At the HSE level, BaB4S7 in Pmn21 shows a theoretical minimum direct energy gap of 3.78 eV and a theoretical electronic band gap E_g with SOC included of 3.76 eV.